[rev-vdW-DF2] surface reaction cyclo[BBB](ads) → BBB(ads) on Rh(111) (remark: the saddle has no imaginary mode on a rigid slab): dTS(B–B) of the breaking bond = 1.83 Å, net charge on the adsorbate at the saddle point (Bader partitioning) = 0.36 e, ZPVE correction to the forward barrier height = -0.01 eV